Simulation summary

r2SCAN gives Bi₂CaIn₂Sn (#26) a formation enthalpy of -0.23 eV atom⁻¹.

r2SCAN gives Ti6CoCu (I4/mmm) a formation enthalpy of -0.09 eV atom⁻¹.

PBEsol predicts that ordered Pb₂CdTe₁.₅Se₁.₅ (#5) has a formation enthalpy of -0.40 eV atom⁻¹.

PBEsol predicts that Cu2HgSnSe3S (Cm) has a formation enthalpy of -0.29 eV atom⁻¹.

r²SCAN+D3(BJ)-ATM gives ordered Rb₀.₂Na₀.₈I (#12) (remark: doubtful: it includes the strain energy of another functional's geometry) a formation enthalpy of -1.70 eV atom⁻¹.

LDA gives Al₂Ca₂Ga (#12) (remark: doubtful: it includes the strain energy of another functional's geometry) a formation enthalpy of -0.37 eV atom⁻¹.

r²SCAN+SOC predicts that RuV₈ (#139) (remark: doubtful: it includes the strain energy of another functional's geometry) has a formation enthalpy of -0.18 eV atom⁻¹.

HSE06 gives Al₂BaZn (#166) (remark: doubtful: it includes the strain energy of another functional's geometry) a formation enthalpy of -0.17 eV atom⁻¹.

r2SCAN gives Pd₃Te₄ (#12) a formation enthalpy of -0.35 eV atom⁻¹.

rev-vdW-DF2 predicts that a sheet of BiGaGeTe₄ (#160) (1 ML) has a formation enthalpy of -0.10 eV atom⁻¹.

PET-OMAD-S (machine-learned potential) gives GaIn₂La₃ (#164) a formation enthalpy of -0.54 eV atom⁻¹.

revTPSS predicts that BLiMgN₂ (#119) (remark: doubtful: it includes the strain energy of another functional's geometry) has a formation enthalpy of -0.93 eV atom⁻¹.

PBEsol predicts that CrMo₂W (#216) has a formation enthalpy of 0.05 eV atom⁻¹.

MACE-MPA-0 (machine-learned potential) predicts that As₄SSc₅ (#71) has a formation enthalpy of -1.49 eV atom⁻¹.

SevenNet-0 (machine-learned potential) predicts that As₄La₃U (#221) has a formation enthalpy of -1.34 eV atom⁻¹.

LDA predicts that Mg₃NiO₄ (#65) (remark: doubtful: it includes the strain energy of another functional's geometry) has a formation enthalpy of -2.31 eV atom⁻¹.